First-principles data

Formula & Case & Theory & Remark & Result \\
\hline
N:Hf0.5Zr0.5O2 (antipolar Pbca, N on 3.12% of anion sites, compensating V_O on 1.56% of O sites) & in-plane lattice fixed to the polar phase's (001) plane at -2% biaxial strain, most stable orientation of this phase, one Hf16Zr16O61N2 special quasirandom structure & r2SCAN+rVV10 & - & effective coordination of Hf atoms 6.7; mean Hf bond length 2.132 Å; effective coordination of Zr atoms 6.7; mean Zr bond length 2.147 Å; effective coordination of O atoms 3.4; mean O bond length 2.138 Å \\
vacancy-compensated Hf-doped zinc-blende ZnO (Hf on 4.17% and vacancies on 4.17% of cation sites) & no applied stress, one SQS realization with cell contents Zn44Hf2O48 & r2SCAN+rVV10 & - & effective coordination of Hf atoms 4.4; mean Hf bond length 2.013 Å; effective coordination of Zn atoms 4.0; mean Zn bond length 1.963 Å; effective coordination of O atoms 3.8; mean O bond length 1.965 Å \\
zinc and hafnium co-doped zinc blende Al0.75Sc0.25N, 4.17 at.% Zn and 4.17 at.% Hf on the cation sublattice & no applied stress, one SQS realization with cell contents Al32Sc12Hf2Zn2N48 & r2SCAN+rVV10 & - & effective coordination of Hf atoms 4.0; mean Hf bond length 2.043 Å; effective coordination of N atoms 3.8; mean N bond length 1.945 Å \\
perovskite SrZrO3 with 6 Hf for Zr in 8 formula units & one quasi-random cell, stress-free, space group P21/m & r2SCAN+rVV10 & not checked against measurements & Hf-site ECoN 6; largest deviation of Hf from its ideal lattice site 0.00 Å; mean zirconium–ligand distance 2.092 Å; shortest bond distance involving zirconium 2.088 Å; Zr-site ECoN 6; largest deviation of Zr from its ideal lattice site 0.00 Å \\